DFT results

PBEsol run on CsLiTa2O6 in Pmm2 (remark: doubtful) finished: direction-averaged hole mass m_h (harmonic mean) = 1.434 m0
r2SCAN run on ScLuSi2O7 in #15, ordered C2 structure with 33% unlike-atom pairs finished: formation energy = -3.49 eV per atom